{"formula": "Ni₂TeO₆", "sg": "P312", "case": "transition: Néel", "xc": "PBE force theorem", "paramagnetic Curie temperature θp (force theorem) [K]": -149}
{"formula": "La2CoMnO6", "sg": "R-3", "case": "transition: Curie", "xc": "PBE force theorem", "paramagnetic Curie temperature θp (force theorem) [K]": 466, "spin-wave bandwidth (magnetic force theorem) [meV]": 203}
{"formula": "manganese dibromide", "sg": "P1̄", "case": "transition: Curie", "xc": "PBE force theorem", "paramagnetic Curie temperature θp (force theorem) [K]": -351, "measured": "MnBr2 (P-3m1): Curie-Weiss temperature -2 K"}
{"formula": "manganese monoxide", "sg": "Pmn2₁", "case": "transition: Néel", "xc": "PBE force theorem", "paramagnetic Curie temperature θp (force theorem) [K]": -1816, "spin-wave bandwidth (magnetic force theorem) [meV]": 155, "magnon velocity from the magnetic force theorem [km s⁻¹]": 31.1, "measured": "MnO (fcc, Fm-3m): Curie-Weiss temperature -610 K"}